DFT results

Calculations on cubic ordered Ge0.875Si0.125 (P-43m, cubic) with rSCAN yield a V/N of 22.5 Å3/atom. With DFT-LDA, we obtain for monoclinic Cu2GeSTeSe (P21, monoclinic) a V/N of 21.2 Å3/atom.